[r²SCAN] GaAl3P2As2(11-20) (P3m1), t_film = 9.8 Å: electron affinity (EA) = 3.8 eV
[PBEsol] Fe5Ni7(100) (C2/m), t_film = 10.5 Å: mean NN distance = 2.428 Å, slab thickness d between the centres of the outermost atoms = 8.736 Å, closest atom–atom distance = 2.415 Å
[r2SCAN+SOC] SrNiSi2 (R3m), neutral hydrogen at an interstitial site, 32-atom cell, chemical potentials of the pure elements: formation enthalpy = -0.3 eV
[HSE06] Cu4CoSi2S7 (C2) (remark: not the ground state): calculated band gap Eg = 1.9 eV
[HSE06] CaCO3 (P-1): formation energy from the elements = -2.4 eV/atom; vs observed: CaCO3 (calcite, R-3c): formation enthalpy -1206.9 kJ/mol (298 K)
[SevenNet-l3i5 (machine-learned potential)] TiRePd5Cu (Immm): ΔH_mix relative to Ti2Pd5Cu (I4/mmm) and Re2Pd5Cu (I4/mmm) = -0.181 meV/atom
[r²SCAN] SrCaZnN2 (I4mm) (remark: doubtful): directional harmonic mean hole mass ⟨1/mh*⟩⁻¹ = 0.806 m0
[LDA] alpha-cristobalite SiO2 (P41212), neutral Si vacancy, 24-atom cell: net μ_spin per cell = 4 μ_B, highest spin moment of any atom = 0.730 μ_B
[PBEsol] Hf2ZrCo3 (P4/mmm), cobalt-site nickel (14-fold site), 1/12 substitution: substitution energy E_sub = -0.1 eV
[r²SCAN] Co4PtAl5 (P4/mmm), neutral Co vacancy (site 2 of 2), 40-atom cell: average outward relaxation of the first-neighbor shell around the defect = -0.043 Å, largest displacement of a host atom = 0.104 Å
[r²SCAN] La3Se2S (P-3m1), neutral selenium on the sulfur site, 24 atoms/cell: near-Fermi-level density of states (DOS, window half-width ≈ 0.4 eV) = 0.576 states/eV per atom
[SevenNet-0 (machine-learned potential)] TiNb2WC2 (Pm), neutral tungsten monovacancy (site 2 of 2), 24-atom cell, chemical potentials of the pure elements: formation enthalpy = 3.2 eV